Simulation summary

compound	symmetry	theory	result
Co2Pd	I4/mmm	r2SCAN + SOC	orbital moments (spins along c, Pd) 0.028 μB
Hf2ZrFe3	P4/mmm	r2SCAN + SOC	orbital moments (spins along c, Hf) -0.006 μB
CaCo2Zn	R3m	r2SCAN + SOC	orbital moments (spins along c, Ca) 0.000 μB; orbital moments (spins along c, Zn) -0.003 μB; orbital moments (spins along a, Ca) -0.004 μB; orbital moments (spins along a, Zn) -0.001 μB
VCoPd	C2/m	r2SCAN + SOC	orbital moments (spins along [0.28 0 1], V) -0.007 μB; orbital moments (spins along [0.28 0 1], Co) 0.058 μB; orbital moments (spins along [1 0 −0.06], V) 0.005 μB; orbital moments (spins along [1 0 −0.06], Co) 0.054 μB
6H-perovskite Ba3MgRu2O9	-	r2SCAN + SOC	orbital moments (spins along c, Ru) -0.012 μB; orbital moments (spins along a, Ru) -0.013 μB
Ta2V3Fe	R-3m	r2SCAN + SOC	orbital moments (spins along c, Ta) -0.005 μB; orbital moments (spins along a, Fe) 0.021 μB
Fe4Ni5Pd2	C2/m	r2SCAN + SOC	orbital moments (spins along [0.10 0 1], Pd) 0.024 μB; orbital moments (spins along b, Pd) 0.023 μB
CoNi5	C2/m	r2SCAN + SOC	orbital moments (spins along [1 0 0.53], Co) 0.093 μB; orbital moments (spins along [−0.01 0 1], Co) 0.079 μB
MoFeB2	Amm2	r2SCAN + SOC	orbital moments (spins along b, Mo) 0.003 μB; orbital moments (spins along a, Mo) 0.005 μB
Co4Ni8Rh	C2/m	r2SCAN + SOC	orbital moments (spins along [−0.83 0 1], Rh) 0.064 μB; orbital moments (spins along [1 0 0.52], Rh) 0.065 μB
VWPt4	P4/mmm	r2SCAN + SOC	orbital moments (spins along c, V) -0.013 μB
Mn3C	Cmcm	r2SCAN + SOC	orbital moments (spins along c, C) -0.002 μB; orbital moments (spins along a, C) -0.001 μB
CsRbMnBr4	P21/m	r2SCAN + SOC	orbital moments (spins along [1 0 0.77], Mn) 0.015 μB; orbital moments (spins along b, Mn) 0.014 μB
CrSnSe3	R-3	r2SCAN + SOC	orbital moments (spins along c, Cr) -0.005 μB; orbital moments (spins along c, Se) 0.007 μB; orbital moments (spins along a, Cr) -0.006 μB; orbital moments (spins along a, Se) 0.006 μB
Zr2MnIr3Si4	P-4m2	r2SCAN + SOC	orbital moments (spins along c, Mn) 0.051 μB; orbital moments (spins along a, Zr) 0.005 μB
MnAu6Sn	C2/m	r2SCAN + SOC	orbital moments (spins along [−0.90 0 1], Mn) -0.002 μB; orbital moments (spins along b, Mn) 0.004 μB
Mn2PdTe6	P-31m	r2SCAN + SOC	orbital moments (spins along c, Pd) -0.006 μB; orbital moments (spins along c, Te) 0.026 μB; orbital moments (spins along [1 −1 0], Pd) -0.010 μB; orbital moments (spins along [1 −1 0], Te) 0.020 μB
Co2RuIr2	C2/m	r2SCAN + SOC	orbital moments (spins along b, Ir) -0.012 μB; orbital moments (spins along [0.19 0 1], Co) 0.061 μB; orbital moments (spins along [0.19 0 1], Ir) -0.007 μB
TiVRu2	Fm-3m	r2SCAN + SOC	orbital moments (spins along c, V) 0.002 μB
Ti4CoNi	P4/mmm	r2SCAN + SOC	orbital moments (spins along c, Co) 0.040 μB
ScHf2Co3	P-3m1	r2SCAN + SOC	orbital moments (spins along c, Sc) -0.024 μB; orbital moments (spins along a, Sc) -0.022 μB
Zr2Co4Ga3	Cmce	r2SCAN + SOC	orbital moments (spins along b, Zr) -0.014 μB
Lu2MnSe4	Fd-3m	r2SCAN + SOC	orbital moments (spins along [110], Mn) 0.010 μB; orbital moments (spins along [1 −1 0], Mn) 0.010 μB
CrCoRu2	P4/mmm	r2SCAN + SOC	orbital moments (spins along c, Cr) 0.003 μB; orbital moments (spins along c, Ru) 0.048 μB; orbital moments (spins along a, Ru) 0.042 μB
Ta6FeRu	I4/mmm	r2SCAN + SOC	orbital moments (spins along c, Ru) 0.012 μB; orbital moments (spins along a, Ru) 0.010 μB
ScZr2Co	P4mm	r2SCAN + SOC	orbital moments (spins along a, Sc) -0.006 μB
Ba2VH6	Fm-3m	r2SCAN + SOC	orbital moments (spins along c, V) -0.027 μB; orbital moments (spins along a, V) -0.027 μB
CrFeAl12	Amm2	r2SCAN + SOC	orbital moments (spins along b, Cr) 0.004 μB; orbital moments (spins along b, Fe) 0.015 μB; orbital moments (spins along c, Cr) 0.003 μB; orbital moments (spins along c, Fe) 0.016 μB
V2CrMn5B2	P4/mbm	r2SCAN + SOC	orbital moments (spins along c, Cr) -0.013 μB; orbital moments (spins along a, Cr) -0.011 μB
BaMnO2Cl	Cmcm	r2SCAN + SOC	orbital moments (spins along a, Mn) -0.001 μB
InCrTe2	R3m	r2SCAN + SOC	orbital moments (spins along c, In) -0.004 μB; orbital moments (spins along c, Cr) 0.028 μB; orbital moments (spins along a, In) 0.000 μB; orbital moments (spins along a, Cr) 0.016 μB
Ti6MnAl2	P-62m	r2SCAN + SOC	orbital moments (spins along c, Mn) 0.009 μB; orbital moments (spins along [210], Mn) 0.006 μB